Formula	Space group	Method	Result
tetragonal lithium niobium oxide (LiNb8O10)	I41/amd	r2SCANh	density 6.47 g/cm³; energy above competing phases 96 meV/atom
hexagonal Ba5Zn3Ga2Pb intermetallic	P-6m2	r2SCAN meta-GGA	density 5.85 g/cm³; energy above competing phases 1 meV/atom; cohesive energy 2.57 eV/atom; states at Fermi level 0.41 per eV per atom